HfAuAl [F-43m] by r2SCAN with spin-orbit coupling → valley splitting of the valence edge in r2SCAN 92 meV
Cs2K4TlP3 [P1] by r2SCAN with spin-orbit coupling → valley splitting of the valence edge in r2SCAN 10 meV
TaTl3Po4 [I-43m] by r2SCAN with spin-orbit coupling → valley splitting of the valence edge in r2SCAN 0.000 meV